Crystal; Symmetry; Method; Remark; Energy of mixing from SrWO4 and SrMoO4 in the I41/amd structure [meV/atom]
Sr2MoWO8; I-4m2; LDA; doubtful: it includes the strain energy of another functional's geometry; 0.017